r²SCAN on HSE06 geometries predicts that W on Hf's site next to a vacancy of Hf in HfZrO4 (Pc) (polar orthorhombic phase, Hf and Zr in alternate (001) planes, charge -3, spin 1/2, about C1 symmetry, nucleus: Zr with 7 O at 2.04 to 2.27 Å, 3.49 Å from the atom with the most spin) (remark: hardly checked against measurements for such a metal; the isotropic part is numerically unsure by about 3 MHz; the isotropic part lacks core polarization; in a test radical the isotropic part was over 25% off the all-electron value) has an a<sub>iso</sub>(⁹¹Zr) of -5.23 MHz.

PBEsol on HSE06 geometries gives the silicon–lanthanum complex (Si<sub>Zr</sub>–La<sub>Zr</sub>) in baddeleyite (ZrO<sub>2</sub>) (charge 0, spin 1/2, about C1 symmetry, nucleus: Zr with 7 O at 2.03 to 2.24 Å, 2.22 Å from the atom with the most spin) (remark: a lower, rearranged state exists; the isotropic part is numerically unsure by about 3 MHz; the isotropic part lacks core polarization) an a<sub>iso</sub>(⁹¹Zr) of 7.05 MHz.